the gas-phase dissociative electron attachment e⁻ + TaCl5(py) → TaCl4(py)⁻ + Cl (py: pyridine) was studied in ωB97M-V//ωB97X-D3(BJ) (remark: not checked against measurements), where its reaction threshold energy from thermochemistry at 0 K equals 1.96 eV.

Within PBE0-D3(BJ)//ωB97X-D3(BJ), the gas-phase EI fragmentation CrBr3 + e⁻ → [CrBr2]⁺ + Br + 2e⁻ (remark: not checked against measurements) is found to have a reaction threshold energy from thermochemistry at 0 K of 11.66 eV.

Within ωB97M-V//ωB97X-D3(BJ), the gas-phase dissociative electron attachment e⁻ + ZnEt(OEt) → Zn(OEt) + C2H5⁻ (remark: not checked against measurements) is found to have a reaction threshold energy from thermochemistry at 0 K of 3.22 eV.

the gas-phase dissociative electron attachment e⁻ + 1-C4H8 → CH2CHCH2CH2 + H⁻ (parent molecule: 1-butene) was studied in CCSD(T)//ωB97X-D3(BJ) (remark: not checked against measurements), where its reaction threshold energy from thermochemistry at 0 K equals 3.57 eV.

Within CCSD(T)//ωB97X-D3(BJ), the formation of the ReF⁺/O⁻ ion pair in electron collisions with free ReOF molecules (remark: not checked against measurements; some of this molecule's thresholds have a large triples correction) is found to have a reaction threshold energy from thermochemistry at 0 K of 13.48 eV.

the gas-phase dissociative ionization e⁻ + dmap → (CH3)2NCH2CHCH3 + O⁺ + 2 e⁻ (parent molecule: 1-dimethylamino-2-propoxyl radical) was studied in B2GP-PLYP-D3(BJ)//ωB97X-D3(BJ) (remark: not checked against measurements), where its reaction threshold energy from thermochemistry at 0 K equals 17.49 eV.

the gas-phase EI fragmentation pathway TiOF2 + e⁻ → TiOF + F⁺ + 2e⁻ was studied in B2GP-PLYP-D3(BJ)//ωB97X-D3(BJ) (remark: not checked against measurements), where its reaction threshold energy from thermochemistry at 0 K equals 23.81 eV.

the gas-phase electron-impact dissociative ionization ZrCl + e⁻ → Cl⁺ + Zr + 2e⁻ was studied in r2SCAN-D4//ωB97X-D3(BJ) (remark: not checked against measurements; a ground state's spin is unsure; an atom's spin-orbit lowering may be too small), where its reaction threshold energy from thermochemistry at 0 K equals 18.11 eV.

Within CCSD(T)//ωB97X-D3(BJ), the gas-phase ion-pair formation e⁻ + AlH3(py) → AlH3⁻ + pyridine⁺ + e⁻ (py: pyridine) (remark: not checked against measurements) is found to have a reaction threshold energy from thermochemistry at 0 K of 10.09 eV.

Within ωB97M-V//ωB97X-D3(BJ), the gas-phase dissociative electron attachment e⁻ + Nb(vinyl)F4 → Nb(vinyl)F3⁻ + F (remark: not checked against measurements; a ground state's spin is unsure) is found to have a reaction threshold energy from thermochemistry at 0 K of 4.06 eV.

Within PBE0-D3(BJ)//ωB97X-D3(BJ), the gas-phase electron-impact dissociative ionization e + CoH(CO) → CoH⁺ + CO + 2e (remark: not checked against measurements) is found to have a reaction threshold energy from thermochemistry at 0 K of 9.53 eV.

the gas-phase dissociative electron attachment e⁻ + Si(SiMe3)F3 → Si(SiMe3)F2⁻ + F was studied in B2GP-PLYP-D3(BJ)//ωB97X-D3(BJ) (remark: not checked against measurements), where its reaction threshold energy from thermochemistry at 0 K equals 5.33 eV.